Simulation summary

Crystal  Symmetry  Case  Theory  Theoretical bandgap [eV]
rhombohedral In5N3P2(11-20) surface  R3m  film thickness 5.6 Å  DFT (r2SCAN)  0.66
Hf2Zr2NbN5  Imm2  (010) surface, 6.8 Å film  hybrid DFT (HSE06)  0.00